Calculated properties

When Ta3V3N10 (Amm2, No. 38) ((001) plane strained biaxially by +1%, remaining dimensions unchanged) is calculated with DFT (PBEsol), the electron effective mass is 0.56 electron masses.
When CsMnCoCl6 (P312, No. 149) is calculated with MACE-MPA-0 (machine-learned potential) (remark: without LO-TO splitting), the highest zone-center phonon is 255 cm⁻¹.